cubic Al2Y6N (Fm-3m), point defect V_Al^{0}, 36-atom supercell, elemental reference states by DFT-PBEsol => energy of formation 3.3 eV
In4Al4As5Sb3 (Cm), neutral Sb vacancy (next to 1 Al and 3 In), 32-atom cell, from the pure elements by DFT-HSE06 (remark: doubtful: it includes the strain energy of another functional's geometry) => energy of formation 2.4 eV
Ba2In5Ga3 (P-4m2), neutral Ga vacancy (4-fold site), 30-atom cell, from the pure elements by PET-OMAD-S (machine-learned potential) => energy of formation 0.6 eV
rhombohedral SnInI3 (R-3), point defect V_In^{0}, 30-atom supercell, elemental reference states by DFT-r2SCAN => energy of formation 0.8 eV
tetragonal Al4Pt3IrSr2 (P-4m2), point defect Ir_i^{0}, 30-atom supercell, elemental reference states by vdW-DF-C09 (remark: doubtful: it includes the strain energy of another functional's geometry) => energy of formation 2.0 eV
tetragonal Pd4La2Ge3Si (P-4m2), point defect V_La^{0}, 30-atom supercell, elemental reference states by PET-OMAD-S (machine-learned potential) => energy of formation 4.1 eV
cubic AlTi7 (Fm-3m), point defect V_Ti^{0} (next to 2 Al and 10 Ti), titanium-rich, 32 atoms/cell by PET-OMat-S (machine-learned potential) => energy of formation 2.0 eV
tetragonal CuNiV2 (P4/mmm), point defect Cu_Ni^{0}, 36-atom supercell, elemental reference states by DFT-PBEsol => energy of formation 0.6 eV